Computed values

gaseous Ru(O2CH)2, name: bis(formato)ruthenium by binary-encounter-Bethe (BEB) theory on Hartree-Fock orbitals with an ωB97M-V threshold (remark: not checked against measurements; Hartree-Fock's electronic state may differ from DFT's) → total electron ionization cross section at 70 eV 12.7 Å², total electron ionization cross section at 100 eV 13.2 Å², total electron ionization cross section at 200 eV 11.5 Å², total electron ionization cross section at 500 eV 7.24 Å², total electron ionization cross section at 1000 eV 4.52 Å²
gaseous TaH2F, name: fluorodihydridotantalum by binary-encounter-Bethe (BEB) theory on Hartree-Fock orbitals with an ωB97M-V threshold (remark: not checked against measurements; Hartree-Fock's electronic state may differ from DFT's) → total electron ionization cross section at 70 eV 6.95 Å², total electron ionization cross section at 100 eV 6.74 Å², total electron ionization cross section at 200 eV 5.41 Å², total electron ionization cross section at 500 eV 3.25 Å², total electron ionization cross section at 1000 eV 1.99 Å²
gaseous AsH, name: arsenic monohydride by binary-encounter-Bethe (BEB) theory on Hartree-Fock orbitals with an ωB97M-V threshold (remark: not checked against measurements) → total electron ionization cross section at 70 eV 4.68 Å², total electron ionization cross section at 100 eV 4.22 Å², total electron ionization cross section at 200 eV 3.01 Å², total electron ionization cross section at 500 eV 1.63 Å², total electron ionization cross section at 1000 eV 0.955 Å²
gaseous InH3(py), name: trihydrido(pyridine)indium by binary-encounter-Bethe (BEB) theory on Hartree-Fock orbitals with an ωB97M-V threshold (remark: not checked against measurements) → total electron ionization cross section at 70 eV 16.7 Å², total electron ionization cross section at 100 eV 16.4 Å², total electron ionization cross section at 200 eV 13.2 Å², total electron ionization cross section at 500 eV 7.92 Å², total electron ionization cross section at 1000 eV 4.86 Å²
gaseous CF3CH2I, name: 1,1,1-trifluoro-2-iodoethane by binary-encounter-Bethe (BEB) theory on Hartree-Fock orbitals with an ωB97M-V threshold (remark: not checked against measurements) → total electron ionization cross section at 70 eV 11.0 Å², total electron ionization cross section at 100 eV 11.0 Å², total electron ionization cross section at 200 eV 9.11 Å², total electron ionization cross section at 500 eV 5.61 Å², total electron ionization cross section at 1000 eV 3.48 Å²
gaseous BF(OH), name: fluoro(hydroxo)boron by binary-encounter-Bethe (BEB) theory on Hartree-Fock orbitals with an ωB97M-V threshold (remark: not checked against measurements) → total electron ionization cross section at 70 eV 4.08 Å², total electron ionization cross section at 100 eV 4.25 Å², total electron ionization cross section at 200 eV 3.74 Å², total electron ionization cross section at 500 eV 2.39 Å², total electron ionization cross section at 1000 eV 1.51 Å²
gaseous PhPO3H2, name: phenylphosphonic acid by binary-encounter-Bethe (BEB) theory on Hartree-Fock orbitals with an ωB97M-V threshold (remark: not checked against measurements) → total electron ionization cross section at 70 eV 18.5 Å², total electron ionization cross section at 100 eV 18.5 Å², total electron ionization cross section at 200 eV 15.2 Å², total electron ionization cross section at 500 eV 9.21 Å², total electron ionization cross section at 1000 eV 5.65 Å²
gaseous PhSH, name: benzenethiol by binary-encounter-Bethe (BEB) theory on Hartree-Fock orbitals with an ωB97M-V threshold (remark: not checked against measurements) → total electron ionization cross section at 70 eV 16.2 Å², total electron ionization cross section at 100 eV 15.6 Å², total electron ionization cross section at 200 eV 12.2 Å², total electron ionization cross section at 500 eV 7.08 Å², total electron ionization cross section at 1000 eV 4.27 Å²
gaseous CH2OH, name: hydroxymethyl radical by binary-encounter-Bethe (BEB) theory on Hartree-Fock orbitals with an ωB97M-V threshold (remark: not checked against measurements) → total electron ionization cross section at 70 eV 4.44 Å², total electron ionization cross section at 100 eV 4.45 Å², total electron ionization cross section at 200 eV 3.70 Å², total electron ionization cross section at 500 eV 2.25 Å², total electron ionization cross section at 1000 eV 1.38 Å²
gaseous AlH3(NEtMe2), name: (ethyldimethylamine)trihydridoaluminium (DMEAA) by binary-encounter-Bethe (BEB) theory on Hartree-Fock orbitals with an ωB97M-V threshold (remark: not checked against measurements) → total electron ionization cross section at 70 eV 16.9 Å², total electron ionization cross section at 100 eV 16.3 Å², total electron ionization cross section at 200 eV 12.7 Å², total electron ionization cross section at 500 eV 7.33 Å², total electron ionization cross section at 1000 eV 4.41 Å²
gaseous RuF(CO)3, name: tricarbonylfluororuthenium by binary-encounter-Bethe (BEB) theory on Hartree-Fock orbitals with an ωB97M-V threshold (remark: not checked against measurements; Hartree-Fock's electronic state may differ from DFT's) → total electron ionization cross section at 70 eV 12.5 Å², total electron ionization cross section at 100 eV 13.0 Å², total electron ionization cross section at 200 eV 11.4 Å², total electron ionization cross section at 500 eV 7.30 Å², total electron ionization cross section at 1000 eV 4.58 Å²
gaseous Y(tBu)Cl2, name: (tert-butyl)dichloroyttrium by binary-encounter-Bethe (BEB) theory on Hartree-Fock orbitals with an ωB97M-V threshold (remark: not checked against measurements; Hartree-Fock's electronic state may differ from DFT's) → total electron ionization cross section at 70 eV 21.0 Å², total electron ionization cross section at 100 eV 20.3 Å², total electron ionization cross section at 200 eV 15.9 Å², total electron ionization cross section at 500 eV 9.18 Å², total electron ionization cross section at 1000 eV 5.53 Å²
gaseous InS, name: indium monosulfide by binary-encounter-Bethe (BEB) theory on Hartree-Fock orbitals with an ωB97M-V threshold (remark: not checked against measurements) → total electron ionization cross section at 70 eV 8.69 Å², total electron ionization cross section at 100 eV 8.09 Å², total electron ionization cross section at 200 eV 6.19 Å², total electron ionization cross section at 500 eV 3.63 Å², total electron ionization cross section at 1000 eV 2.21 Å²
gaseous Ga(acac), name: (acetylacetonato)gallium by binary-encounter-Bethe (BEB) theory on Hartree-Fock orbitals with an ωB97M-V threshold (remark: not checked against measurements) → total electron ionization cross section at 70 eV 16.3 Å², total electron ionization cross section at 100 eV 16.2 Å², total electron ionization cross section at 200 eV 13.4 Å², total electron ionization cross section at 500 eV 8.22 Å², total electron ionization cross section at 1000 eV 5.12 Å²
gaseous Mo(NtBu)2H2, name: bis(tert-butylimido)dihydridomolybdenum by binary-encounter-Bethe (BEB) theory on Hartree-Fock orbitals with an ωB97M-V threshold (remark: not checked against measurements; Hartree-Fock's electronic state may differ from DFT's) → total electron ionization cross section at 70 eV 29.4 Å², total electron ionization cross section at 100 eV 28.8 Å², total electron ionization cross section at 200 eV 23.0 Å², total electron ionization cross section at 500 eV 13.6 Å², total electron ionization cross section at 1000 eV 8.24 Å²
gaseous GaMe2(nPr), name: dimethyl(propyl)gallium by binary-encounter-Bethe (BEB) theory on Hartree-Fock orbitals with an ωB97M-V threshold (remark: not checked against measurements) → total electron ionization cross section at 70 eV 17.3 Å², total electron ionization cross section at 100 eV 16.8 Å², total electron ionization cross section at 200 eV 13.4 Å², total electron ionization cross section at 500 eV 7.99 Å², total electron ionization cross section at 1000 eV 4.91 Å²
gaseous PO(OMe)2, name: dimethoxooxophosphorus by binary-encounter-Bethe (BEB) theory on Hartree-Fock orbitals with an ωB97M-V threshold (remark: not checked against measurements) → total electron ionization cross section at 70 eV 11.6 Å², total electron ionization cross section at 100 eV 11.8 Å², total electron ionization cross section at 200 eV 9.93 Å², total electron ionization cross section at 500 eV 6.08 Å², total electron ionization cross section at 1000 eV 3.75 Å²
gaseous InH2(hmds), name: (bis(trimethylsilyl)amido)dihydridoindium by binary-encounter-Bethe (BEB) theory on Hartree-Fock orbitals with an ωB97M-V threshold (remark: not checked against measurements) → total electron ionization cross section at 70 eV 29.8 Å², total electron ionization cross section at 100 eV 28.9 Å², total electron ionization cross section at 200 eV 22.8 Å², total electron ionization cross section at 500 eV 13.4 Å², total electron ionization cross section at 1000 eV 8.11 Å²
gaseous GaH3(NHMe2), name: (dimethylamine)trihydridogallium by binary-encounter-Bethe (BEB) theory on Hartree-Fock orbitals with an ωB97M-V threshold (remark: not checked against measurements) → total electron ionization cross section at 70 eV 12.1 Å², total electron ionization cross section at 100 eV 11.8 Å², total electron ionization cross section at 200 eV 9.44 Å², total electron ionization cross section at 500 eV 5.71 Å², total electron ionization cross section at 1000 eV 3.54 Å²
gaseous AlCpMe2, name: (cyclopentadienyl)dimethylaluminium by binary-encounter-Bethe (BEB) theory on Hartree-Fock orbitals with an ωB97M-V threshold (remark: not checked against measurements) → total electron ionization cross section at 70 eV 19.7 Å², total electron ionization cross section at 100 eV 19.0 Å², total electron ionization cross section at 200 eV 14.8 Å², total electron ionization cross section at 500 eV 8.54 Å², total electron ionization cross section at 1000 eV 5.15 Å²
gaseous GaCl(NH3), name: amminechlorogallium by binary-encounter-Bethe (BEB) theory on Hartree-Fock orbitals with an ωB97M-V threshold (remark: not checked against measurements) → total electron ionization cross section at 70 eV 9.77 Å², total electron ionization cross section at 100 eV 9.38 Å², total electron ionization cross section at 200 eV 7.42 Å², total electron ionization cross section at 500 eV 4.47 Å², total electron ionization cross section at 1000 eV 2.78 Å²
gaseous C6H5I, name: iodobenzene by binary-encounter-Bethe (BEB) theory on Hartree-Fock orbitals with an ωB97M-V threshold (remark: not checked against measurements) → total electron ionization cross section at 70 eV 17.2 Å², total electron ionization cross section at 100 eV 16.4 Å², total electron ionization cross section at 200 eV 12.7 Å², total electron ionization cross section at 500 eV 7.29 Å², total electron ionization cross section at 1000 eV 4.38 Å²
gaseous BCl(OEt), name: chloro(ethoxo)boron by binary-encounter-Bethe (BEB) theory on Hartree-Fock orbitals with an ωB97M-V threshold (remark: not checked against measurements) → total electron ionization cross section at 70 eV 11.2 Å², total electron ionization cross section at 100 eV 11.0 Å², total electron ionization cross section at 200 eV 8.87 Å², total electron ionization cross section at 500 eV 5.25 Å², total electron ionization cross section at 1000 eV 3.19 Å²
gaseous GeMeF2, name: difluoro(methyl)germanium by binary-encounter-Bethe (BEB) theory on Hartree-Fock orbitals with an ωB97M-V threshold (remark: not checked against measurements) → total electron ionization cross section at 70 eV 7.07 Å², total electron ionization cross section at 100 eV 7.23 Å², total electron ionization cross section at 200 eV 6.17 Å², total electron ionization cross section at 500 eV 3.85 Å², total electron ionization cross section at 1000 eV 2.39 Å²
gaseous CH3CO, name: acetyl radical by binary-encounter-Bethe (BEB) theory on Hartree-Fock orbitals with an ωB97M-V threshold (remark: not checked against measurements) → total electron ionization cross section at 70 eV 5.59 Å², total electron ionization cross section at 100 eV 5.64 Å², total electron ionization cross section at 200 eV 4.69 Å², total electron ionization cross section at 500 eV 2.86 Å², total electron ionization cross section at 1000 eV 1.76 Å²
gaseous TiCl2(OtBu), name: (tert-butoxo)dichlorotitanium by binary-encounter-Bethe (BEB) theory on Hartree-Fock orbitals with an ωB97M-V threshold (remark: not checked against measurements; Hartree-Fock's electronic state may differ from DFT's) → total electron ionization cross section at 70 eV 21.0 Å², total electron ionization cross section at 100 eV 20.6 Å², total electron ionization cross section at 200 eV 16.5 Å², total electron ionization cross section at 500 eV 9.75 Å², total electron ionization cross section at 1000 eV 5.93 Å²
gaseous SiCl2(CO), name: carbonyldichlorosilicon by binary-encounter-Bethe (BEB) theory on Hartree-Fock orbitals with an ωB97M-V threshold (remark: not checked against measurements) → total electron ionization cross section at 70 eV 11.8 Å², total electron ionization cross section at 100 eV 11.4 Å², total electron ionization cross section at 200 eV 8.92 Å², total electron ionization cross section at 500 eV 5.18 Å², total electron ionization cross section at 1000 eV 3.13 Å²
gaseous Sb(NH2)3, name: triamidoantimony by binary-encounter-Bethe (BEB) theory on Hartree-Fock orbitals with an ωB97M-V threshold (remark: not checked against measurements) → total electron ionization cross section at 70 eV 11.9 Å², total electron ionization cross section at 100 eV 11.5 Å², total electron ionization cross section at 200 eV 9.08 Å², total electron ionization cross section at 500 eV 5.30 Å², total electron ionization cross section at 1000 eV 3.20 Å²
gaseous Al(NCO)2, name: bis(isocyanato)aluminium by binary-encounter-Bethe (BEB) theory on Hartree-Fock orbitals with an ωB97M-V threshold (remark: not checked against measurements) → total electron ionization cross section at 70 eV 10.3 Å², total electron ionization cross section at 100 eV 10.4 Å², total electron ionization cross section at 200 eV 8.71 Å², total electron ionization cross section at 500 eV 5.34 Å², total electron ionization cross section at 1000 eV 3.30 Å²
gaseous Al(tBu)Cl2, name: (tert-butyl)dichloroaluminium by binary-encounter-Bethe (BEB) theory on Hartree-Fock orbitals with an ωB97M-V threshold (remark: not checked against measurements) → total electron ionization cross section at 70 eV 19.1 Å², total electron ionization cross section at 100 eV 18.4 Å², total electron ionization cross section at 200 eV 14.3 Å², total electron ionization cross section at 500 eV 8.27 Å², total electron ionization cross section at 1000 eV 4.97 Å²
gaseous Pd(acac)2, name: bis(acetylacetonato)palladium by binary-encounter-Bethe (BEB) theory on Hartree-Fock orbitals with an ωB97M-V threshold (remark: not checked against measurements; Hartree-Fock's electronic state may differ from DFT's) → total electron ionization cross section at 70 eV 31.5 Å², total electron ionization cross section at 100 eV 31.7 Å², total electron ionization cross section at 200 eV 26.3 Å², total electron ionization cross section at 500 eV 16.1 Å², total electron ionization cross section at 1000 eV 9.89 Å²
gaseous SbHMe, name: hydrido(methyl)antimony by binary-encounter-Bethe (BEB) theory on Hartree-Fock orbitals with an ωB97M-V threshold (remark: not checked against measurements) → total electron ionization cross section at 70 eV 8.35 Å², total electron ionization cross section at 100 eV 7.69 Å², total electron ionization cross section at 200 eV 5.65 Å², total electron ionization cross section at 500 eV 3.13 Å², total electron ionization cross section at 1000 eV 1.85 Å²